First-principles data

Within r2SCAN, GaO4ScZn (No. 160) is found to have an avg. on-site spring constant k of Zn of 174 N/m, an avg. on-site spring constant k of Sc of 223 N/m, an avg. on-site spring constant k of Ga of 327 N/m and an avg. on-site spring constant k of O of 215 N/m. Within r2SCAN + spin-orbit coupling, hole-type charge carriers in Ag6O6Te (No. 148) (remark: The undoped crystal's own electrons and holes change the coefficient by 10 μV/K or more up to 10¹⁹ per cm³ at 600 K and up to 10²⁰ at 900 K, and the second set's often at heavier doping and lower temperature too. Those values, of which some even have their sign reversed, hang on the gap, and on giving electrons and holes the same relaxation time. r2SCAN usually makes a gap too narrow. HSE06 gives these bands a gap of 1.20 eV) is found to have a thermopower S with 1e+18 carriers/cm³ at 900 K of -154 μV/K, a thermopower S with 1e+19 carriers/cm³ at 900 K of -117 μV/K, a thermopower S with 1e+20 carriers/cm³ at 900 K of 237 μV/K and a thermopower S with 1e+21 carriers/cm³ at 900 K of 207 μV/K. BaGa2O4 (No. 36) was studied in r2SCAN (remark: signs depend on the cell's orientation), where its r42 (electronic contribution) equals 0.71 pm/V, its r23 (electronic contribution) equals 0.70 pm/V, its r33 (electronic contribution) equals -0.93 pm/V, its r13 (electronic contribution) equals 0.17 pm/V and its r51 (electronic contribution) equals 0.16 pm/V. Within r2SCAN, hexagonal La2O3 (P-3m1) is found to have an optical dielectric constant of 4.45, an ionic dielectric constant ε_ion of 21.7, a refractive index of 2.11, a birefringence of 0.028, a reflectance in the transparent region below the gap of 0.127 and an electronic contribution to the polarizability of 10.5 Å³ per formula unit. Experimentally, it has an electronic permittivity of 4 (from refractive index squared) and a refractive index of 2. Holes in LiSr2NH2 (Pnma) was studied in r2SCAN + spin-orbit coupling (remark: The holes are so heavy that they may hop rather than move in bands, which the calculation assumes), where its (PF/τ)_max (300 K) equals 24 ×10¹⁰ W/(m K² s), its (PF/τ)_max (600 K) equals 20 ×10¹⁰ W/(m K² s) and its (PF/τ)_max (900 K) equals 16 ×10¹⁰ W/(m K² s). Within r2SCAN + spin-orbit coupling, holes in Cd2GeSiAs4 (I-4) (remark: The undoped crystal's own electrons and holes change the coefficient by 10 μV/K or more up to 10¹⁸ per cm³ at 900 K, and the second set's often at heavier doping and lower temperature too. Those values hang on the gap, and on giving electrons and holes the same relaxation time. r2SCAN usually makes a gap too narrow. HSE06 gives these bands a gap of 1.01 eV) is found to have a thermopower S with 1e+18 carriers/cm³ at 300 K of 353 μV/K, a thermopower S with 1e+19 carriers/cm³ at 300 K of 192 μV/K, a thermopower S with 1e+20 carriers/cm³ at 300 K of 103 μV/K and a thermopower S with 1e+21 carriers/cm³ at 300 K of 44 μV/K. ordered ZrSe0.5S1.5 (No. 12) was studied in HSE06 + spin-orbit coupling, where its intrinsic Seebeck coefficient at 600 K with DOS scattering equals 105 μV/K and its intrinsic Seebeck coefficient at 900 K with DOS scattering equals -78 μV/K. Within r2SCAN, CF2ScY (No. 156) (T/K = 300) is found to have an ω at 50% κ_ph accumulation of 89 cm-1 and an ω at 90% κ_ph accumulation of 281 cm-1. Within r2SCAN+rVV10, BaBi2MgSr (No. 36) is found to have an avg. on-site spring constant k of Ba of 46 N/m, an avg. on-site spring constant k of Sr of 66 N/m, an avg. on-site spring constant k of Mg of 59 N/m and an avg. on-site spring constant k of Bi of 72 N/m. Within r2SCAN + spin-orbit coupling, conduction electrons in In2S2Te (No. 109) is found to have a (PF/τ)_max (300 K) of 2.0 ×10¹⁰ W/(m K² s), a (PF/τ)_max (600 K) of 8.3 ×10¹⁰ W/(m K² s) and a (PF/τ)_max (900 K) of 16 ×10¹⁰ W/(m K² s). Within r2SCAN, BeMgO4Zn2 (No. 121) (T/K = 600) is found to have a force from third-order IFCs as % of that from second-order IFCs at classical thermal displacements of 26, a 4ph percentage of the scattering rate of heat-carrying modes of 10 and a coherence contribution to lattice thermal conductivity in percent of 4. Within r2SCAN+rVV10 and r2SCAN, Ba2Mg2P3 (No. 12) is found to have an average longitudinal optical (LO) phonon energy of 31 meV.